First-principles data

Compound, Space group, Case, Functional, Remark, Formation energy [eV/atom]
MgSr2Te3, "P-3m1, trigonal", P3m1 atomic arrangement with 17% mixed pairs, AM05, doubtful: it includes the strain energy of another functional's geometry, -1.5
GeScGaTe4, -, sheet, DFT (PBEsol), -, -0.5
Mg2SSe5Zn4, "P1, triclinic", -, vdW-DF, doubtful: it includes the strain energy of another functional's geometry, -1.0
Al2C2Mo5N, "R-3m, rhombohedral", -, r2SCAN meta-GGA, -, -0.1
AgO5Se2, "C2/c, monoclinic", -, optPBE-vdW, -, -0.7
Cd2Mg2Se5Sn, "I4mm, tetragonal", -, MACE-MPA-0 (machine-learned potential), -, -0.7
Be4FeSn, "F-43m, cubic", -, r2SCAN meta-GGA, -, 0.1
Br6Cs2MgPd, "I4/mmm, tetragonal", -, DFT (PBEsol), -, -1.4
Si3Zr, "Pm-3m, cubic", -, GAM, -, -0.7
B2Ga3Sb5, "I-4m2, tetragonal", -, HSE06 hybrid DFT, doubtful: it includes the strain energy of another functional's geometry, 0.1
UV2, "P6/mmm, hexagonal", -, r2SCAN meta-GGA, -, 0.5
Au2CuPbS4, "I-42m, tetragonal", -, rMS-RPBEl, doubtful: it includes the strain energy of another functional's geometry, 0.1
CaLu2O6Zr, "R3, rhombohedral", -, r2SCAN meta-GGA, -, -3.7
Co2GeLaSb, "P4/nmm, tetragonal", -, PET-OMat-S (machine-learned potential), -, -0.6
BiI6MgNa, "P312, trigonal", -, SevenNet-l3i5+D3(BJ) (machine-learned potential), -, -1.1
O3PbZn2, "Immm, orthorhombic", -, r2SCAN meta-GGA, -, -1.3
ordered MgSe0.1S0.1Te0.8, "C222, orthorhombic", -, PET-OMat-S (machine-learned potential), -, -1.0
ordered Hg0.5Zn0.5S0.875Se0.125, "P3m1, trigonal", -, r²SCAN+rVV10, -, -0.6
BiLuMg2O6, "R3, rhombohedral", -, MACE-MPA-0 (machine-learned potential), -, -2.5
ordered Sn0.5Ge0.5Bi2Se4, "R3m, rhombohedral", -, r2SCAN meta-GGA, -, -0.3
Pb5SnTe7Zn, "R3m, rhombohedral", -, DFT (PBEsol), -, -0.3
BPdPt, "Cm, monoclinic", -, r²SCAN+rVV10, doubtful: it includes the strain energy of another functional's geometry, -0.3
Ag3C6CdKN6, "P312, trigonal", -, WC, doubtful: it includes the strain energy of another functional's geometry, 0.3
Hf7Rh6, "R-3m, rhombohedral", -, DFT (PBEsol), -, -0.7